First-principles data

We ran r2SCAN molecular dynamics on the recoil ejection of N from the surface of TiN(111), with a full layer of F in the places of the next N (17.59 eV primary knock-on atom N, 2.45 Å deeper than the outermost atom, 6 N–Ti bonds to the slab, directed along the normal toward vacuum, 0.93 nm² cell, 0 K, one simulation) and found that its vertical rise Δz of N at 3.53 fs is 0.54 Å, its vertical rise Δz of N at 7.41 fs is 1.07 Å, its vertical rise Δz of N at 11.01 fs is 1.52 Å, its vertical rise Δz of N at 15.86 fs is 2.05 Å, its vertical rise Δz of N at 21.78 fs is 2.58 Å and its vertical rise Δz of N at 27.89 fs is 3.02 Å.